Calculated properties

FeCuC5N6O [I4mm], +2.4% biaxial strain in the (001) plane, other dimensions held / DSH / maximum local spin moment: 1.130 μ_B